DFT results

* antiparallel bilayer of Bi2SeTe2 midway between AbCaB CbAcB and AbCaB AcBaC stacking, sites labeled bottom to top, uppercase for anions and lowercase for cations: r2SCAN+rVV10 (remark: not checked against measurements) energy relative to AbCaB CbAcB stacking 25.59 meV per unit cell, interlayer spacing between the facing atomic planes 3.327 Å